Computed values

C2NTa3W3 (P3) by GGA-PBEsol => E_f -0.48 eV atom⁻¹
CuGe2Ni (Pnnm) by PET-OMat-S (machine-learned potential) => E_f -0.09 eV atom⁻¹
CaMgO3Zn (P3m1) by MACE-MPA-0 (machine-learned potential) => E_f -2.33 eV atom⁻¹
ordered Ge0.2Si0.8C (R3m) by LDA => E_f -0.13 eV atom⁻¹
PtV3 (Pm-3n) by LDA => E_f -0.44 eV atom⁻¹
Cd2CuO4Zn (Amm2) by PW91 (remark: doubtful: it includes the strain energy of another functional's geometry) => E_f -0.92 eV atom⁻¹
GeI3Tl (Cmcm) by WC => E_f -0.69 eV atom⁻¹
GeS (F-43m) by rVV10 => E_f -0.12 eV atom⁻¹; vs experiment: GeS (orthorhombic, Pnma): formation enthalpy = -0.358 eV/atom
Al5Cu5Ru2 (R3) by PET-OMat-S (machine-learned potential) => E_f -0.20 eV atom⁻¹
InTe (I4/mcm) by GGA-PBE => E_f -0.29 eV atom⁻¹; vs experiment: formation enthalpy = -17.2 kcal/mol (298 K)
In2Ga3AlAs6 (P3m1) by GGA-PBEsol => E_f -0.26 eV atom⁻¹
Se2TaTe2W (P-6m2) by r2SCAN+rVV10 (remark: doubtful: it includes the strain energy of another functional's geometry) => E_f -0.50 eV atom⁻¹
ordered ZnSe0.75Te0.25 (Pmm2) by PBEsol+D3(BJ) (remark: doubtful: it includes the strain energy of another functional's geometry) => E_f -0.51 eV atom⁻¹
Mg4CdZnAs4 (Pm) by vdW-DF-cx => E_f -0.47 eV atom⁻¹
ordered AuTe0.125S0.375Se0.5 (P3m1) by PBE+D3(BJ) => E_f 0.16 eV atom⁻¹
EuCrBC (Pmmn) by PBE+U => E_f 0.17 eV atom⁻¹
Co6Ga6Mg (P6/mmm) by GGA-PBEsol => E_f -0.24 eV atom⁻¹
O2PbSTi (Pmm2) by LDA (remark: doubtful: it includes the strain energy of another functional's geometry) => E_f -1.97 eV atom⁻¹
InMn6N2Zn (P4/mmm) by LDA => E_f -0.35 eV atom⁻¹
BaH6Hf (R-3m) by r²SCAN => E_f -0.24 eV atom⁻¹
AlGaInSb3 (Imm2) by PET-OMat-S (machine-learned potential) => E_f -0.12 eV atom⁻¹
KLaO6Ti2 (Amm2) by GGA-PBE => E_f -3.07 eV atom⁻¹
FeTe2 (P63/mmc) by LDA (remark: doubtful: it includes the strain energy of another functional's geometry) => E_f -0.01 eV atom⁻¹; vs experiment: FeTe2 (ε, Pnnm): formation enthalpy = -17.3 kcal/mol (298 K)
α-AlC2Ti3 by GGA-PBE => E_f -0.83 eV atom⁻¹
LiMgPtSn (F-43m) by GGA-PBEsol => E_f -0.69 eV atom⁻¹
SiGe7 (Amm2) by GGA-PBEsol => E_f 0.10 eV atom⁻¹
HgZnSe2 (P3m1) by LDA => E_f -0.41 eV atom⁻¹
ordered InP0.125As0.75Sb0.125 (Pmm2) by PBE+D3(BJ) (remark: doubtful: it includes the strain energy of another functional's geometry) => E_f -0.16 eV atom⁻¹
FeAs (P63/mmc) by r²SCAN (remark: doubtful: it includes the strain energy of another functional's geometry) => E_f 0.03 eV atom⁻¹; vs experiment: FeAs (westerveldite, Pnma): formation enthalpy = -43.51 kJ/mol (298.15 K)
ordered Hf0.5Ti0.5N (P-6m2) by RPBE (remark: doubtful: it includes the strain energy of another functional's geometry) => E_f -1.41 eV atom⁻¹
CCrNTi (P4/mmm) by GGA-PBE (remark: not the ground state) => E_f -0.69 eV atom⁻¹
N8Sn3Zr3 (R-3m) by BLYP => E_f -0.50 eV atom⁻¹